Calculated properties

When Fe$_{\mathrm{C}}$ in cubic diamond (C) (charge +1, spin 1/2, about D2d symmetry, nucleus: C with 4 C at 1.54 Å, 3.56 Å from the atom with the most spin, mean of 4 alike) is calculated with hybrid DFT (HSE06), the ¹³C Fermi contact term a is 0.31 MHz, the ¹³C anisotropic hyperfine parameter b (A∥ = a + 2b) is 0.52 MHz and the local spin population from Voronoi analysis is 0.000 electrons. We ran PBEsol on HSE06 geometries on a B$_{\mathrm{Si}}$-V$_{\mathrm{Si}}$ pair in β-SiC (3C polytype, charge -1, spin 1, about Cs symmetry, nucleus: C with 3 Si at 1.84 to 1.85 Å, 3.4 Å from the atom with the most spin, mean of 2 alike) (remark: the ground state is unsure; may be spin-contaminated) and found that its ¹³C Fermi contact term a is 44.0 MHz, its ¹³C anisotropic hyperfine parameter b (A∥ = a + 2b) is 23.2 MHz and its local spin population from Voronoi analysis is 0.542 electrons.